compound  space group  functional  unscreened plasma energy of free electrons [eV]  least unscreened plasma energy over polarisations [eV]  lowest plasmon [eV]  sunlight absorbed by an opaque piece [%]  daylight through a 10 nm film [%]  width of hyperbolic range [eV]
RuNi<sub>2</sub>Se<sub>4</sub>  P-1, no. 2  r2SCAN meta-GGA  2.64  2.31  21.25  47  28  0.00